Calculated properties

HISS run on interstitial O near the a-HfO2/a-In2O3 interface, 1.4 Å from interface 1 in a-In2O3, coordinated by 2 In and 1 O in the +2 charge state and by 4 In in the -2 charge state (remark: one site in one model; a metastable level in HSE06; the glass itself may hold the carrier; not converged with the cell's size; the same calculation in HSE06 missed its lab check) finished: defect level (0/-1) above E_V of a-In2O3 = 2.88 eV